Computed values

* Ar solute at the (10$\bar{1}$1)[1$\bar{2}$10] symmetrical tilt grain boundary in hcp Ru, one solute atom per 0.66 nm²: r²SCAN (remark: only its sign was checked against measurements) Rice-Wang ΔW$_{sep}$ per solute, most favorable free-surface site on either side of the fracture (< 0 embrittling) -8.11 eV, solute-induced change in work of separation, with the solute at its most stable site on either fracture surface -1.98 J/m2
* a-Ga$_2$O$_3$, O atom (bonded to 3 Ga; 2.72 Å from the defect) at interstitial H (charge +1; as a hydroxyl; nearest metals Ga at 2.4 Å, Ga at 2.5 Å, Ga at 2.8 Å, Ga at 3.0 Å and Ga at 3.1 Å): r²SCAN (remark: not checked against measurements; a learned potential made the glass; includes a lasting rearrangement of the glass; without the cell's charged background, about 0.2 eV higher per unit of positive charge; with the core hole its sign may differ) ΔE$_B$(O 1s, initial state) with respect to the pristine-film O average -0.09 eV, initial-state oxygen 1s core-electron binding energy minus that of the same atom without the defect 0.15 eV
* wurtzite AlN co-doped with Mg (8.33% of cation sites) and Zr (8.33% of cation sites), (0001) film at -3% biaxial strain, one quasi-random Al40Mg4Zr4N48 cell, uniform polarization reversal through the layered hexagonal structure: r2SCAN+rVV10 (remark: this method missed its lab check; real films switch at far lower fields) intrinsic coercive field from the maximum slope of the switching path, forward 44.0 MV/cm, ideal coercive field from the steepest point of the switching energy profile, backward 43.6 MV/cm
* near-interface V_O, amorphous SiO$_2$ on 1L MoS$_2$, 5.5 Å into the amorphous SiO2 from interface 2, at a site bonded to 2 Si: HSE06+D3(BJ) (remark: one site in one model; a metastable level; not converged with the cell's size; this method missed its lab check) trap energy above the valence band of 1L MoS$_2$, +2/+1 transition 0.00 eV, depth of the (+2/+1) trap level below the conduction band edge of monolayer MoS$_2$ 2.12 eV, ε(+2/+1) − E$_{VBM}$, a-SiO$_2$ 2.74 eV, thermodynamic transition level (+2/+1), energy below the conduction band minimum of amorphous SiO$_2$ 4.73 eV